Calculated properties

PBEsol gives the S3Sn2Te(110) surface [Imm2] (film thickness 5.4 Å) an ionization potential (IP) of 4.8 eV.